Computed values

abstraction TiBr₄(g) + H(g) → TiBr₃(g) + HBr(g) by ωB97X-D3(BJ) => q_Hirshfeld(Ti) in product 1 0.40 e, length of the new hydrogen–bromine bond in the second reaction product 1.42 Å, Mayer's bond order for the new hydrogen-bromine bond in the second-listed product 0.99
the gas-phase abstraction TiCl4 + SiH3 → TiCl3 + SiH3Cl by ωB97X-D3(BJ) => q_Hirshfeld(Ti) in product 1 0.49 e, length of the new silicon–chlorine bond in the second reaction product 2.05 Å, Mayer's bond order for the new silicon-chlorine bond in the second-listed product 1.13, Si Hirshfeld charge (product 2) 0.34 e
TiBr₄ + CH₃ → TiBr₃ + CH₃Br (abstraction, gas phase) by ωB97X-D3(BJ) => q_Hirshfeld(Ti) in product 1 0.40 e, length of the new carbon–bromine bond in the second reaction product 1.93 Å, Mayer's bond order for the new carbon-bromine bond in the second-listed product 1.00, C Hirshfeld charge (product 2) -0.10 e
the gas-phase abstraction TiBr4 + SiCl3 → TiBr3 + SiBrCl3 by ωB97X-D3(BJ) => q_Hirshfeld(Ti) in product 1 0.40 e, length of the new silicon–bromine bond in the second reaction product 2.18 Å, Mayer's bond order for the new silicon-bromine bond in the second-listed product 1.25, Si Hirshfeld charge (product 2) 0.32 e